Computed values

## 4H-SiC (P63mc), Si on C's site next to interstitial C
HSE06 results
remark: Si_C–C_i(+4) has rearranged away from the named sites; Si_C–C_i(+4) may not be converged
metastable charge-state transition level (3+/4+) referenced to the VBM: 1.47 eV
metastable charge-state transition level (3+/4+) under the CBM: 1.67 eV

## Y6Zn23 (Fm-3m), (110) surface, ending in Y2Zn11 over 2 Zn
r2SCAN results
work function: 4.04 eV